LaMg2N4Ta [I-42m] | r2SCAN | r2SCAN-calculated ε_inf: 6.12
BC2N [R3m], carriers: holes | PBEsol, with HSE06's band energies | ρ_acoustic/ρ_total for holes, to the nearest 5%: 50 % | HSE06 valence-band density-of-states mass: 0.81 m₀
As8Ba3Ce4Ra [R-3m] | r²SCAN+rVV10 | average volume per atom: 31.1 Å^3/atom
NaO8PbPt6 [Pm-3] | PBEsol | ΔHf: -0.67 eV per atom
Mg3Bi2Sb2 [R-3m] | optB86b-vdW | average volume per atom: 32.2 Å^3/atom
Bi4O13Si3Sr [P63] | HSE06 | theoretical band-gap energy: 4.88 eV
AlGa4In3S8Se12 [P1] | at 0 K, r²SCAN+rVV10 | max. clamped EO coefficient rij: 26.24 pm/V | largest n³r at constant strain: 726.7 pm/V | n³r^S/ε in the optimum orientation (ε ∥ applied field): 37.19 pm/V
F6Hg3O2Sb [R-3m] | r²SCAN+rVV10, from the Fermi surface | average plasma frequency: 2.97 eV